First-principles data

Crystal  Space group  Case  Method  Remark  Result  experiment
Ta4Mo2ZnGa3  Amm2  -  PET-OMAD-S (machine-learned potential)  -  Voigt–Reuss–Hill shear modulus 100.5 GPa; VRH Young's modulus 257.6 GPa; ω$_{max}$(Γ) of the simulation cell 315.1 1/cm; isotropic Poisson ratio (VRH) 0.282; polycrystalline P-wave velocity 5.112 km/s; polycrystalline transverse sound velocity 2.817 km/s  -
K2UO4  I4/mmm  -  MACE-MPA-0 (machine-learned potential)  -  formation energy per atom -2.82 eV atom⁻¹  formation enthalpy -1921.3 kJ/mol (298 K)
monoclinic Ta$_2$Zn$_3$O$_8$  C2/c  substitutional Sn impurity at the Ta site (Sn$_\text{Ta}$), substitution level 1/4  v2-sregTM  -  total magnetization of the cell 0.999 Bohr magnetons; largest local magnetic moment (spin contribution) 0.249 Bohr magnetons  -
rhombohedral Al$_4$CdAs$_4$Se  R3m  -  DFT (LDA)  -  direction-averaged hole mass m$_h$ (harmonic mean) 0.238 m₀  -
tetragonal V$_5$Se$_4$  I4/m  substitutional Au impurity at the vanadium site (Au$_\text{V}$) (12-fold site), substitution level 1/15  BEEF-vdW  -  D(E) averaged from about 0.4 eV below to about 0.4 eV above E$_F$ 0.852 states/eV per atom  -
tetragonal La$_8$Ge$_5$Bi  I$\bar{4}$  substitutional Sn impurity at the Ge site (Sn$_\text{Ge}$) (site 1 of 2), substitution level 1/10  DFT (LDA)  doubtful: it includes the strain energy of another functional's geometry  substitutional energy 0.17 eV  -
tetragonal HgRbCsTe  P4$_2$22  -  hybrid DFT (HSE06)  -  unit cell dimension a 8.887 Å; cell parameter along the c axis 8.923 Å; density 5.152 g/cm^3; mean NN distance 3.796 Å; average bond length from Rb to its 8 closest atoms 3.799 Å  -
K2CuO2  -  (110) film, about 11 Å thick (on the ordered crystal's own axes)  DFT (LDA)  doubtful: the run may have ended in a false, metastable or unconverged electronic or spin state  electron work function 4.04 eV  -
trigonal In$_8$Co  P31m  substitutional Mg impurity at the In site (Mg$_\text{In}$) (next to 9 In), substitution level 1/24  vdW-DF-cx  doubtful: it includes the strain energy of another functional's geometry  substitutional energy -0.06 eV  -
Sn  Pa-3  (110) surface, 8.5 Å film  DFT (r2SCAN)  doubtful: the cells may differ in a second way, such as a distortion that only some of them made, so their differences needn't come from the stated change  surface energy 0.38 J/m²  Sn (I41/amd): mean surface energy 0.685 J/m² (in Sn vapour, wire stretching)
tetragonal BiSc$_3$Te$_2$  I4/mmm  (110) surface, thickness t = 8.8 Å  DFT (r2SCAN)  -  mean NN distance 2.869 Å; distance between the top and bottom atomic planes of the slab 6.479 Å; closest atom–atom distance 2.749 Å  -
Mg2WTeO8  P2  -  mBJ  -  theoretical energy band gap 4.01 eV  -
monoclinic barium azide (BaN$_6$)  P2$_1$/m  (010) surface, thickness t = 6.5 Å  PET-OMAD-S (machine-learned potential)  -  surface energy 0.32 J/m²  -
tetragonal Co$_2$ErSi$_2$  I4/mmm  (100) surface, thickness t = 7.6 Å  MACE-MPA-0 (machine-learned potential)  -  surface energy 2.05 J/m²  -
tetragonal Ni$_3$Pt$_2$  I4/mmm  (110) surface, thickness t = 5.7 Å  r2SCAN+rVV10  -  theoretical energy band gap 0.00 eV  -
rhombohedral In$_4$BiCuSe$_8$  R3m  neutral In vacancy defect (v$_\text{In}$) (4-fold site), pure-element reservoirs, 28-atom supercell  optB86b-vdW  doubtful: it includes the strain energy of another functional's geometry  defect formation energy 2.45 eV  -
SrAu3Sn2  C2/m  (110) surface, 9.2 Å film  vdW-DF3-opt1  -  electron work function 3.74 eV  -
tetragonal RuY$_2$LaCa  P4/mmm  neutral La vacancy defect (v$_\text{La}$), pure-element reservoirs, 30-atom supercell  DFT (r2SCAN)  -  defect formation energy 2.27 eV  -
HfZr3Bi4  Pmmn  Sc substituting for Hf, 1 in 4  MACE-MPA-0 (machine-learned potential)  -  substitutional energy -0.65 eV  -
tetragonal Co$_2$FeS$_4$  I4$_1$/amd  neutral antisite Fe on the Co sublattice (Fe$_\text{Co}$), 28-atom host supercell  r2SCAN+rVV10  -  D(E) averaged from about 0.4 eV below to about 0.4 eV above E$_F$ 0.755 states/eV per atom  -
LuHCl  R-3m  sheet, 3 layers  LDA (VWN)  -  theoretical energy band gap 0.00 eV  -
orthorhombic CdCaBaPAs  Cmc2$_1$  (010) surface, thickness t = 8.6 Å  vdW-DF  -  theoretical energy band gap 0.75 eV  -
LuCo3B2  P6/mmm  Y substituting for Lu, 1 in 6  DFT (PBEsol)  -  D(E) averaged from about 0.4 eV below to about 0.4 eV above E$_F$ 0.630 states/eV per atom  -
orthorhombic SnVW$_2$S$_8$  Imm2  -  r2SCAN-L  -  theoretical energy band gap 0.00 eV  -